First-principles data

* Li1 O13 Sb1 Sn3 Zr2 in P21: hybrid DFT (HSE06) calculated band gap 4.12 eV
* B6 In2 N2 Sn1 Ti7 in P3m1: DFT (r2SCAN) cell volume per atom 11.9 Å3/atom
* SeS2 in C2: r2SCAN+rVV10 incompressibility 18 GPa
* Tl2CdO2 in R-3m: DFT (r2SCAN) modulus of rigidity 16 GPa, Young modulus 40 GPa
* tulameenite (FePt2Cu): hybrid DFT (HSE06) calculated band gap 0.00 eV
* Cs1 Gd1 O2 in P63/mmc: r2SCAN+rVV10 net spin moment 0.00 μB per atom
* β-Li3AsO4(110) slab: r2SCAN+rVV10 E_surf 0.67 J/m²
* Al3 O6 V1 in P21/m, ion: H, by: interstitial, directions: 1: r2SCAN+U (on a learned potential's structures, which DFT didn't relax again where its forces were small, with any size correction from that potential's own relaxations) hydrogen interstitial migration energy along the most favorable pathway 0.18 eV
* Ba3Ca4H12Cl2 in P-6, (21-30) surface: DFT (r2SCAN) E_surf 0.51 J/m²
* ordered AgSn0.25Ge0.75PH3I2Br in P1: a search for surface states (r2SCAN) calculated combined extension of occupied and unoccupied surface states into the gap 0.00 eV, calculated energy by which filled surface states extend into the bandgap 0.00 eV, calculated extent of unoccupied surface states into the band gap 0.00 eV
* ZrMo2 Laves phase: the RPA on formation and cohesion (on r2SCAN's orbitals) atomisation energy per atom within the random phase approximation (RPA) 6.34 eV atom⁻¹
* Be2 Te3 Zn1 in Cc: r2SCAN+rVV10 cell volume per atom 24.2 Å3/atom
* Fe2 O3 in Ia-3: r2SCAN+U theoretical density 5.07 g/cm3, energy above the convex hull of competing phases 39 meV/atom [expt.: Fe2 O3 (hematite, R-3c): density = 5.26 g/cm³ (from specific gravity)]
* Hf5 O24 Sn7 in Pmmm: r2SCAN+rVV10 net spin moment 0.00 μB per atom
* Cd2Hf5N4 in P63/mmc, (0001) surface: DFT (r2SCAN) E_surf 0.81 J/m²
* ordered BeSe0.75S0.25 in P63mc, As-for-Se substitution: the study of a defect (r2SCAN, against HSE06's band edges, with one trapped carrier's self-interaction removed) energy of formation of the defect with the Fermi energy at the gap centre, in the growth limit that favours it 0.37 eV